Calculated properties

Crystal; System; Theory; Remark; Result
amorphous Ga-Zn-O with Ga:Zn = 5:1; "O atom (bonded to 3 Ga and 1 Zn; 3.83 Å from the defect) at interstitial H (charge +1; as a hydroxyl; nearest metals Ga at 2.5 Å, Ga at 2.6 Å, Ga at 3.1 Å, Ga at 3.4 Å and Ga at 3.5 Å)"; HSE06 on r2SCAN geometries; "such values missed their lab check; a learned potential made the glass"; C_Q (e²qQ/h) of ¹⁷O 3.92 MHz
amorphous mixed oxide of indium, gallium and zinc in the atomic proportions 1:4:1; "O atom (bonded to 2 Ga and 1 Zn; to 2 Ga and 2 Zn without the defect; 1.90 Å from the defect) at an O vacancy holding two H (charge +2; as one H on metal and a hydroxyl; the missing O was bonded to 1 In, 1 Ga and 1 Zn; nearest metals Ga at 2.1 Å, Zn at 2.2 Å, In at 2.7 Å, Ga at 2.8 Å and Zn at 3.1 Å)"; HSE06 on r2SCAN geometries; "such values missed their lab check; a learned potential made the glass"; C_Q (e²qQ/h) of ¹⁷O 4.71 MHz
amorphous In-Zn-O with In:Zn = 1:2; "O atom (bonded to 3 In; to 2 In and 2 Zn without the defect; 2.24 Å from the defect) at interstitial H (charge +1; as a hydroxyl; nearest metals In at 2.5 Å, In at 2.5 Å, In at 2.6 Å, In at 2.7 Å and In at 3.5 Å)"; LAK on r2SCAN geometries; "such values missed their lab check; a learned potential made the glass; includes a lasting rearrangement of the glass"; C_Q (e²qQ/h) of ¹⁷O 4.77 MHz
amorphous mixed oxide of indium, gallium and zinc in the atomic proportions 3:2:1; "O atom (bonded to 3 In and 1 Zn; 3.25 Å from the defect) at interstitial H (charge +1; as a hydroxyl; nearest metals Ga at 2.4 Å, Zn at 2.7 Å, In at 2.7 Å, Ga at 2.8 Å and In at 3.2 Å)"; LAK on r2SCAN geometries; "such values missed their lab check; a learned potential made the glass; the sign means little, as η is near 1"; C_Q (e²qQ/h) of ¹⁷O -2.32 MHz
amorphous Ga-Zn oxide (Ga:Zn = 2:1); "O atom (neighbours Zn at 1.95 Å (which has 4 O), Ga at 2.02 Å (4 O), Zn at 2.05 Å (4 O), Zn at 2.12 Å (4 O); 3.97 Å from the defect) at an O vacancy (charge +2; the missing O was bonded to 3 Ga; nearest metals Ga at 2.5 Å, Ga at 3.3 Å, Zn at 3.3 Å, Zn at 3.4 Å and Ga at 3.5 Å)"; r²SCAN; "such values missed their lab check; a learned potential made the glass; includes a lasting rearrangement of the glass"; "C_Q (e²qQ/h) of ¹⁷O -3.96 MHz; quadrupolar asymmetry parameter ηQ 0.44"
amorphous form of In2O3; "O atom (bonded to 3 In; 2.95 Å from the defect) at interstitial H (charge -1; as a hydroxyl; nearest metals In at 2.5 Å, In at 2.6 Å, In at 2.8 Å, In at 2.9 Å and In at 3.0 Å)"; LAK on r2SCAN geometries; "such values missed their lab check; a learned potential made the glass; it may ionize in a larger cell; metals trap two of the electrons, and in HSE06 such forms are almost never as stable as charge +1; includes a lasting rearrangement of the glass; the sign means little, as η is near 1"; C_Q (e²qQ/h) of ¹⁷O 3.25 MHz
amorphous Ga-Zn-O with Ga:Zn = 1:1; "O atom (bonded to 1 Ga and 2 Zn; 3.14 Å from the defect) at an O vacancy holding two H (charge +2; as one H on metal and a hydroxyl; the missing O was bonded to 1 Ga and 2 Zn; nearest metals Ga at 1.7 Å, Zn at 2.1 Å, Zn at 2.1 Å, Zn at 2.9 Å and Zn at 3.8 Å)"; r²SCAN; "such values missed their lab check; a learned potential made the glass"; "C_Q (e²qQ/h) of ¹⁷O 3.71 MHz; quadrupolar asymmetry parameter ηQ 0.48"
amorphous form of Ga2O3; O atom (bonded to 3 Ga at 1.87 to 1.91 Å) (the higher in coupling of 2 such), no defects, quench #5; LAK on r2SCAN geometries; "such values missed their lab check; a learned potential made the glass"; C_Q (e²qQ/h) of ¹⁷O 5.52 MHz